First-principles data

DFT (r2SCAN) predicts that Ga4Co5La2 in Fmmm, #69 has an EFG tensor eigenvalue V_zz for La of -10.4 ×10²¹ V/m², a η_Q(La) of 0.61, a La quadrupolar coupling magnitude of 52.0 MHz, a highest La NQR frequency of 10.7 MHz, an EFG tensor eigenvalue V_zz for Ga of -7.95 ×10²¹ V/m² and a η_Q(Ga) of 0.67.
DFT (r2SCAN) predicts that MgCuNa2Cl5 in Cmc21, #36 has a cell volume per atom of 21.5 A^3/atom.
DFT (r2SCAN) predicts that aluminum tantalate in Cmmm, #65 has an E_coh (SOC) of 6.89 eV atom⁻¹.
DFT (r2SCAN) gives Ti3P-type Ta3Si an average Bader volume per Ta atom of 16.5 Å3 and an average Bader volume per Si atom of 17.6 Å3.